Formula; Space group; System; Theory; Remark; Result; experimental value
MgCN2; No. 166; +2% (0001) biaxial strain, out-of-plane dimension fixed; Hartree-Fock; -; calculated minimum direct band gap 12.62 eV; -
SnSe2; No. 166; at 4.5 GPa; TPSS; -; calculated E_gap 0.0 eV; SnSe2 (CdI2 type (C6), P-3m1) at ambient pressure: band gap 1.0 eV (indirect)
BaNiSe3; No. 194; -; DFT (PBEsol); -; "mass per unit volume 6.270 g cm⁻³; mean nearest-neighbour (NN) spacing 2.591 Å; c 6.147 Å; mean distance d_avg of the 2 nearest atoms from the Se site 2.418 Å"; -
Y6P3TeS2; No. 12; +1.12% shear, axes [100] and [010]; r2SCAN+SOC; -; D(E) averaged from about 0.4 eV below to about 0.4 eV above EF 0.327 states/eV per atom; -
SrAuSb; Amm2; -; DFT (PBEsol); -; D(E) averaged from about 0.4 eV below to about 0.4 eV above EF 0.272 states/eV per atom; -
YAuSe2; R-3m; on the lattice of YAuS2; DFT (r2SCAN); -; "mean nearest-neighbour (NN) spacing 2.410 Å; average distance from the Se site to the atoms in its nearest-neighbour shell 2.303 Å"; -
CaO2; No. 63; -; PBEsol+D3; without LO-TO splitting; highest-frequency Γ mode without LO–TO splitting 880 cm-1; -
Cd3As2O8; No. 2; -; r2SCAN+rVV10; doubtful: it includes the strain energy of another functional's geometry; E_f -1.5 eV atom⁻¹; Cd3As2O8 (phase not stated): formation enthalpy -1934.3 kJ/mol (298.15 K)
EuSb2O4I; No. 123; -; hybrid DFT (HSE06); doubtful; calculated E_gap 1.4 eV; -
NbNiGe; No. 129; -; hybrid DFT (HSE06); doubtful: it includes the strain energy of another functional's geometry; E_f -0.5 eV atom⁻¹; -
AlB4P5; R3m; -; HISS; doubtful; calculated minimum direct band gap 2.468 eV; -
Gd2Si2O7; C2/m; -; DFT (r2SCAN); -; E_f -3.4 eV atom⁻¹; -
Ti2PtS3Se3; No. 156; -; rVV10; -; E_f -1.0 eV atom⁻¹; -
Cs2Na2TiTe4; C222; -; TM; -; mh* (harmonic average over directions) 1.026 mₑ; -
Rb2InBr5; No. 123; -; DFT (r2SCAN); doubtful; mh* (harmonic average over directions) 1.180 mₑ; -
TiCoAgCu; No. 99; at 8 GPa; HSEsol; -; "D(E) averaged from about 0.2 eV below to about 0.2 eV above EF 0.700 states/eV per atom; Fermi velocity averaged over the Fermi surface 2.757 10⁵ m/s"; -
LiAg4H5; I4/m; -; SevenNet-l3i5 (machine-learned potential); -; bulk modulus B 73 GPa; -
Cu2InBSe4; I-4; -; PET-OMAD-S (machine-learned potential); -; "polycrystalline shear modulus in the Voigt-Reuss-Hill approximation 29.90 GPa; Young's modulus (Voigt–Reuss–Hill average) 79.06 GPa; stiffness matrix element C11 99.14 GPa; stiffness matrix element C12 59.67 GPa; stiffness matrix element C13 61.27 GPa; stiffness matrix element C33 103.1 GPa"; -
TiAgB; No. 63; biaxial ε∥ = -2.4%, (100) plane; TM; -; "D(E) averaged from about 0.2 eV below to about 0.2 eV above EF 0.354 states/eV per atom; mean in-plane stress σ∥ (positive = tensile) -7.348 GPa"; -
Ga6PAs5; No. 115; -; DFT (r2SCAN); -; "frequency of the lowest Γ-point optical mode (negative values denote imaginary frequencies) 57.56 cm-1; lattice thermal conductivity at room temperature, averaged over x, y and z 32.77 W/m·K; κL perpendicular to c at room temperature 36.68 W/m·K; mean κ_lat of the monoisotopic crystal at room temperature 33.45 W/m·K"; -
Mg2PbSiSb4; No. 82; +1.6% (001) biaxial strain, out-of-plane dimension fixed; PET-MAD-S 1.6+D3(BJ) (machine-learned potential); -; frequency of the lowest Γ-point optical mode (negative values denote imaginary frequencies) 46.92 cm-1; -
ZrSnBr8; No. 3; -; r2SCAN+D3(BJ); -; atomic volume 33 Å^3/atom; -
InGaAlAs3; No. 186; -; r2SCAN+D4; doubtful; "mean high-frequency relative permittivity 10.41; zero-frequency electronic refractive index (directional average) 3.227"; -
Pt6MgAl; No. 225; -; PET-OMat-S (machine-learned potential); -; frequency of the lowest Γ-point optical mode (negative values denote imaginary frequencies) 24.78 cm-1; -
CuInSiSe4; No. 82; -; PET-MAD-S 1.6 (machine-learned potential); -; "polycrystalline shear modulus in the Voigt-Reuss-Hill approximation 20.54 GPa; Young's modulus (Voigt–Reuss–Hill average) 52.30 GPa; stiffness matrix element C11 57.27 GPa; stiffness matrix element C12 21.32 GPa; stiffness matrix element C13 33.67 GPa; stiffness matrix element C33 56.62 GPa"; -
Mo2GaC MAX phase; No. 194; -2% uniaxial deformation along [1-100]; AM05; -; atomic volume 13 Å^3/atom; -
Al5PAs3Sb; No. 44; -; PET-OMAD-S (machine-learned potential); -; "polycrystalline shear modulus in the Voigt-Reuss-Hill approximation 34.43 GPa; Young's modulus (Voigt–Reuss–Hill average) 88.06 GPa; ν (Hill average) 0.279; estimated Vickers hardness (empirical correlation) 5.199 GPa; longitudinal wave speed cL in a polycrystal 5.568 km/s; transverse acoustic velocity vT in polycrystalline form 3.083 km/s"; -
Ta2Nb2C3; No. 160; -; PET-MAD-S 1.6 (machine-learned potential); -; E_f -0.7 eV atom⁻¹; -
La3ScO; No. 221; -; r2SCAN+SOC; -; D(E) averaged from about 0.2 eV below to about 0.2 eV above EF 0.909 states/eV per atom; -
CuNb2S6; No. 2; -; DFT (PBEsol); -; atomic volume 21 Å^3/atom; -
CrMo3Ru2; No. 166; -; hybrid DFT (HSE06); -; calculated E_gap 0.0 eV; -
SnGeSi6; No. 111; -; DFT (r2SCAN); -; calculated E_gap 0.3 eV; -